DFT (PBE) gives the point defect N_O (next to 1 Ta) in YScTa2O8 (P2, monoclinic) (1 of 16 replaced) a net spin moment of the cell of 1 μB.

DFT (PBE) gives the point defect C_N (next to 2 Ge and 2 Hf) in Hf3Ge3N8 (Imm2, orthorhombic) (1 of 16 replaced) a net spin moment of the cell of 0.999 μB and a largest spin moment on one atom of 0.283 μB.

r2SCAN+D3(BJ) gives the point defect Sb_Mo (site 2 of 4) in Mo4S3Se3Te2 (P3m1, trigonal) (doped with 8.33% antimony) (remark: doubtful) a net spin moment of the cell of 0.096 μB and a largest spin moment on one atom of 0.040 μB.

DFT (PBE) gives the neutral point defect v_Sc in ScInAl2O6 (R3, rhombohedral) (40-site supercell) a net spin moment of the cell of 3 μB and a largest spin moment on one atom of 0.272 μB.